MnP-type nickel monosilicide (Pnma, #62), uniaxial [001] strain of -1% by r2SCAN meta-GGA -> electron-phonon resistivity at 300 K 8.9 uOhm cm [measured: unstrained NiSi (Pnma): resistivity = 20.2 μΩ cm (293 K)]
Ga3Y4Mg (P4/mmm, #123) by DFT (PBEsol) -> electron-phonon resistivity at 300 K 38.2 uOhm cm
rock-salt TiN (Fm-3m), +2.4% biaxial strain in the (111) plane by r2SCAN meta-GGA -> electron-phonon resistivity at 300 K 20.2 uOhm cm [measured: unstrained TiN (rock-salt, Fm-3m): resistivity = 25 μΩ cm]
W4VZr (F-43m, #216) by r2SCAN meta-GGA -> electron-phonon resistivity at 300 K 19.5 uOhm cm
Y2SiTe (I41/amd), on the lattice of Y2SiSe by r2SCAN meta-GGA (remark: doubtful) -> electron-phonon resistivity at 300 K 26.8 uOhm cm
AuAg3In2 (Pm) by DFT (PBEsol) -> electron-phonon resistivity at 300 K 10.2 uOhm cm
TaNbAu (P4/nmm) by r2SCAN meta-GGA -> electron-phonon resistivity at 300 K 22.9 uOhm cm
Ag5Ti (P-62m, #189) by r2SCAN meta-GGA -> electron-phonon resistivity at 300 K 26.7 uOhm cm
AuNiHf2 (P4mm, #99) by DFT (PBEsol) -> electron-phonon resistivity at 300 K 18.6 uOhm cm
Ti2MoAl5 (Pmm2) by DFT (PBEsol) -> electron-phonon resistivity at 300 K 51.0 uOhm cm
W3NbCN3 (P3m1, #156) by r2SCAN meta-GGA -> electron-phonon resistivity at 300 K 49.3 uOhm cm
W3Ti3Si4 (Amm2, #38) by DFT (PBEsol) -> electron-phonon resistivity at 300 K 63.9 uOhm cm
GaZnNi (P4_2/mmc, #131) by r2SCAN meta-GGA -> electron-phonon resistivity at 300 K 7.0 uOhm cm
Cu3Ru3W2 (Amm2, #38) by r2SCAN meta-GGA -> electron-phonon resistivity at 300 K 39.9 uOhm cm
Hf2Te (I4/mmm, #139), in the Ti2Te lattice by DFT (PBEsol) -> electron-phonon resistivity at 300 K 17.0 uOhm cm
AlZrSr2O6 (Fm-3m, #225) by r2SCAN meta-GGA -> electron-phonon resistivity at 300 K 33.9 uOhm cm